Calculations on brookite TiO2(210) (Pbca, free-standing slab, 4 cation layers) (indexed on a 9.2 × 5.4 × 5.1 Å cell, with 4 H2O taken up on each face per 73 Å² cell) with PBEsol on r²SCAN+rVV10 geometries (remark: not checked against measurements; sensitive to the arrangement of H) yield an absolute vacuum-level difference between the two surfaces of 0.38 eV.